Calculated properties

PBE run on copper iron manganese oxide (CuFeMnO4) (space group Imma) finished: formation enthalpy = -1.25 eV atom⁻¹